Computed values

Nb2Rh2Pd intermetallic (No. 12) by r2SCAN meta-GGA -> states at the Fermi level per eV per atom of its element (Nb 4d) 1.10, states at the Fermi level per eV per atom of its element (Rh 4d) 0.50, states at the Fermi level per eV per atom of its element (Pd 4d) 0.39
chalcopyrite CdSiSb2 by r²SCAN+rVV10 -> mean Bader basin volume (Cd) 25.7 Å³, mean Bader basin volume (Si) 21.9 Å³, mean Bader basin volume (Sb) 36.0 Å³
Sc3IrAg2 intermetallic (No. 65) by r2SCAN meta-GGA -> elastic constant (C11) 166 GPa, elastic constant (C12) 72.9 GPa, elastic constant (C13) 90.6 GPa, elastic constant (C22) 171 GPa, elastic constant (C23) 92.7 GPa, elastic constant (C33) 129 GPa
PrGa6 intermetallic (No. 125) by r2SCAN meta-GGA -> reflectance (450 nm) 63 %, reflectance (550 nm) 62 %, reflectance (633 nm) 64 %, reflectance (650 nm) 63 %
Mg3Si6P8 (No. 212) by r2SCAN meta-GGA -> volume 21.1 Å³ per atom
CaLaCrMoO6 (Pc) by r²SCAN+U -> gap slope with pressure -2.5 meV/GPa, computed gap slope with log volume 0.47 eV, computed least direct gap slope with log volume 0.61 eV, log moment slope with log volume 0.33, hydrostatic bulk modulus 186 GPa
indium hafnium sulfide In2HfS3 (No. 11) by HSE06 hybrid DFT -> computed least direct gap 0.69 eV, computed band gap with spin-orbit coupling 0.11 eV, computed least direct gap with spin-orbit coupling 0.69 eV
Mg7IrPt2 intermetallic (No. 156) by r2SCAN meta-GGA -> reflectance (450 nm) 62 %, reflectance (550 nm) 67 %, reflectance (633 nm) 68 %, reflectance (650 nm) 68 %
Cs3RbTe2O6 (No. 164) by r²SCAN+rVV10 -> field gradient Vzz (Rb) -2.84 ×10²¹ V/m², field gradient's asymmetry (Rb) 0.00, quadrupole coupling size (Rb) 9.15 MHz, highest NQR line (Rb) 4.58 MHz, field gradient Vzz (Te) -37.1 ×10²¹ V/m², field gradient's asymmetry (Te) 0.00
Pd7InBi2Te2 (I4/mmm) by r2SCAN meta-GGA -> states at the Fermi level 0.35 per eV per atom
Sc4Cu3Au intermetallic (No. 47) by r2SCAN meta-GGA -> electrons per atom (filled shells, Sc 3d) 1.9, band centre from the Fermi level (filled shells, Sc 3d) -1.97 eV, electrons per atom (filled shells, Cu 3d) 9.7, band centre from the Fermi level (filled shells, Cu 3d) -3.28 eV, electrons per atom (filled shells, Au 5d) 9.5, band centre from the Fermi level (filled shells, Au 5d) -5.48 eV
CoSeO4·H2O (No. 15) by r²SCAN+U shifted to the HSE06 gap -> refractive index at 589 nm (at 50° from c) 1.74, refractive index at 589 nm (along b) 1.78, refractive index at 589 nm (at 23° from a) 1.82
NbVNiIr (Pmmm) by r2SCAN meta-GGA -> colour CIELAB (L*) 82, colour CIELAB (a*) 1, colour CIELAB (b*) 2, colour CIELAB (C*) 2
titanium oxide TiO2 (No. 152) by r2SCAN meta-GGA -> electron effective mass 1.70 electron masses; vs measured: TiO2 (anatase, I41/amd): electron mass = 1 m_e (single crystal)
scandium indium germanide ScInGe (No. 63) by r2SCAN meta-GGA -> interband ε2 (3 eV) 18, interband ε2 (5 eV) 8.8
Y8Pd2Cu intermetallic (No. 12) by r2SCAN meta-GGA -> resistivity times mean free path along worst axis 30.5 ×10⁻¹⁶ Ω m², spin polarisation of current 0.0 %
Sr6Mg7 (R-3m) by r2SCAN meta-GGA -> formation energy -0.03 eV per atom
SrPd4Bi12 (Im-3) by r²SCAN+rVV10 -> plasma frequency 3.63 eV, rms Fermi velocity 5.10 ×10⁵ m/s, resistivity times mean free path 21.4 ×10⁻¹⁶ Ω m²
yttrium iron germanide Y3Fe2Ge4 (No. 12) by r2SCAN meta-GGA -> volume 19.4 Å³ per atom
PaK2Te3O12 (No. 166) by r2SCAN meta-GGA -> colour CIELAB (L*) 36, colour CIELAB (a*) 0.00, colour CIELAB (b*) -10, colour CIELAB (C*) 10
CuBSeS (No. 9) by r2SCAN meta-GGA -> bulk modulus 109 GPa
CoNi6Zn intermetallic (No. 123) by r2SCAN meta-GGA -> states at the Fermi level 0.69 per eV per atom
Na2Ga2GeO6 (C2/m) by r2SCAN meta-GGA -> formation energy -2.00 eV per atom
barium titanium rhodium phosphide BaTiRhP2 (No. 119) by r2SCAN meta-GGA -> electrons per atom (filled shells, Ba 5p) 6.0, band centre from the Fermi level (filled shells, Ba 5p) -13.86 eV, electrons per atom (filled shells, Ti 3d) 2.9, band centre from the Fermi level (filled shells, Ti 3d) -2.23 eV, electrons per atom (filled shells, Rh 4d) 8.4, band centre from the Fermi level (filled shells, Rh 4d) -2.91 eV
gold titanium sulfide AuTi3S6 (No. 148) by r2SCAN meta-GGA -> states at the Fermi level 0.35 per eV per atom
C15H10N2S (No. 2) by r²SCAN+rVV10 -> electron mass (at 3° from c) 1.6 m_e, electron mass (at 4° from the normal to the bc plane) 3.0 m_e, electron mass (at 2° from the normal to the ac plane) 16 m_e
neptunium manganese silicide NpMn2Si2 (No. 139) by r2SCAN meta-GGA -> mean Bader charge (Np) 1.38 e, mean Bader charge (Mn) 0.32 e, mean Bader charge (Si) -1.00 e
TiTaVIr (Pmmm) by r2SCAN meta-GGA -> mean Bader basin volume (Ti) 10.0 Å³, mean Bader basin volume (Ta) 15.6 Å³, mean Bader basin volume (V) 12.7 Å³, mean Bader basin volume (Ir) 22.7 Å³
Sr3Ag4Zn2 intermetallic (No. 12) by r2SCAN meta-GGA -> volume 26.2 Å³ per atom
zirconium copper germanide Zr4CuGe (No. 97) by r2SCAN meta-GGA -> unscreened plasma energy of free electrons 3.09 eV, least unscreened plasma energy over polarisations 2.68 eV, lowest plasmon 16.67 eV, plasmonic quality −ε1/ε2 at 633 nm 0.17, sunlight absorbed by an opaque piece 41 %, daylight through a 10 nm film 29 %
Ca2RhAg intermetallic (No. 225) by r2SCAN meta-GGA -> elastic constant (C11) 81.1 GPa, elastic constant (C12) 47.4 GPa, elastic constant (C44) 29.3 GPa
Fr2LiCeCl6 (Fm-3m) by r²SCAN+U -> mean Bader charge (Fr) 0.89 e, mean Bader charge (Li) 0.92 e, mean Bader charge (Ce) 2.07 e, mean Bader charge (Cl) -0.80 e